Simulation summary

Calculations on Hf₃Zr₃Mo₄N₆S₈Br₄F₂ in P3, No. 143 (element: Hf) with r2SCAN, initial state alone yield a mean initial-state EB(Hf 4f7/2) of 13.93 eV and a site-to-site spread (max − min) of Hf 4f7/2 binding energies in the initial-state approximation of 0.00 eV.